r2SCAN linear response, mean field predicts that Sc2MnFeSi2 in Pmc21, No. 26 (transition: Néel) has a molecular-field Néel point from a linear-response calculation of 790 K.

r2SCAN linear response, mean field gives CuO in I4/mmm a molecular-field Néel point from a linear-response calculation of 461 K.

r2SCAN linear response, mean field predicts that CsNiF4 in P4/mmm, No. 123 has a molecular-field Néel point from a linear-response calculation of 110 K.

r2SCAN linear response, mean field gives RbKPd2F6 in Pmma a molecular-field Néel point from a linear-response calculation of 1063 K.